Simulation summary

Fe4Co3Pd (Cmmm) (on the lattice of Fe4Co3Ni) was studied in DFT (LDA), where its net magnetic moment μ equals 2.06 μ_B/atom.

Within DFT-PBE, MnNi2Ge (No. 225) (on the lattice of MnNi2Sb) is found to have a net magnetic moment μ of 1.05 μ_B/atom.

K2CoTiO4 (No. 25) was studied in DFT-PBEsol, where its net magnetic moment μ equals 0.03 μ_B/atom.

Within DFT (LDA), MnFe2Pd3 (No. 10) (on the lattice of MnFe2Ni3) is found to have a net magnetic moment μ of 1.41 μ_B/atom.

2H-BaMnO3 (P63/mmc) was studied in rSCAN (remark: not the ground state), where its net magnetic moment μ equals 0.60 μ_B/atom.

Sr3Fe2O5 (Immm) (+1% biaxial strain in the (001) plane) was studied in DFT-PBEsol (remark: doubtful), where its net magnetic moment μ equals 0.50 μ_B/atom.

YSc2Cr9 (No. 166) was studied in DFT-PBE, where its net magnetic moment μ equals 0.00 μ_B/atom.

Sr2TiRuO6 (No. 123) was studied in TPSS, where its net magnetic moment μ equals 0.12 μ_B/atom.

MnZnAsF (P3m1) (at 6 GPa) was studied in DFT-r2SCAN, where its net magnetic moment μ equals 1.22 μ_B/atom.

Within DFT-PBEsol, MnZn3SeTe3 (No. 38) (at 2 GPa) is found to have a net magnetic moment μ of 0.62 μ_B/atom.

Within DFT-PBEsol, CoAgAl2 (P4/mmm) (-3.6% biaxial strain in the (001) plane) is found to have a net magnetic moment μ of 0.09 μ_B/atom.

Within DFT-PBEsol, calcite-type nickel carbonate (+2% uniaxial strain along [11-20]) is found to have a net magnetic moment μ of 0.00 μ_B/atom.